DFT results

We ran RPBE//r²SCAN+rVV10 on the reaction Ta(NtBu)(NMe2)3 → Ta(NMe2)3* + NtBu* (Ta(NtBu)(NMe2)3 = (tert-butylimido)tris(dimethylamido)tantalum) on bare Mo(110) (1.12 nm² cell) (remark: not checked against measurements) and found that its reaction energy (from the separated reactants to the adsorbed products, with the surface annealed) is -0.77 eV.
When the reaction Ru(dmbd)(CO)2* → Ru(dmbd)(CO)* + CO* on Ru(0001) (dmbd: 2,3-dimethylbutadiene) is calculated with r²SCAN+rVV10//rev-vdW-DF2 (remark: this method puts whole depositions too far uphill), the reaction energy (each species adsorbed separately) is -0.13 eV.
When the reaction AlH3* + CuI* → AlH3I* + Cu* on Cu(111) is calculated with r²SCAN+rVV10//rev-vdW-DF2 (remark: this method puts whole depositions too far uphill; a bond is so stretched that an adsorbate may be little more than its pieces), the reaction energy (each species adsorbed separately) is 0.23 eV.
We ran HSE06-D3(BJ)//r²SCAN+rVV10 on the reaction N-H* + MoCl5 → N-MoCl4* + HCl at a full inhibitor layer of methanesulfonic acid (bound by MeSO3H + NH2* → CH3SO3* + NH3; 3.4 per nm²) on a-Si3N4 with 4.3 NH2/nm² and 4.3 NH/nm² (1.16 nm² cell) (remark: not checked against measurements; its edge-sharing tetrahedra may be unusually reactive; one patch of a glass that a learned potential made; the slab has a lower form) and found that its reaction energy (from the separated reactants to the adsorbed products) is -0.68 eV and its reaction energy (from the separated reactants to the separated products) is -0.30 eV.
When the reaction [C4H10O2Si]H* + MoCl5 → [C4H10O2Si]MoCl4* + HCl at a full inhibitor layer of butyltrihydroxysilane (bound by Si(nBu)(OH)3 + H* → SiC4H11O2* + H2O; 2.8 per nm²) on amorphous SiO2 with 4.1 OH per nm² (1.45 nm² cell) is calculated with r²SCAN+rVV10 (remark: not checked against measurements; one patch of a glass that a learned potential made; the separated products may be too high; the slab has a lower form), the reaction energy (from the separated reactants to the separated products) is -0.23 eV.